Computed values

crystal; theory; P-C bond length (central atom to ligand) [Å]; P-Si bond length (central atom to ligand) [Å]; intrinsic atomic orbital charge on the central P [e]; q(P) of the central atom from Bader analysis [e]
gaseous PMe2(SiMe3); PBE0-D3(BJ); 1.851; 2.259; 0.22; 0.39